## Hg2Mg3S5 [R3m]
PBEsol results
lowest optical phonon at the zone centre (negative if imaginary): 21.08 cm⁻¹

## Na2LiTaS4 (sodium lithium tantalum sulfide) [P-42m, #111]
PET-OMat-S+D3(BJ) (machine-learned potential) results
lowest optical phonon at the zone centre (negative if imaginary): 21.44 cm⁻¹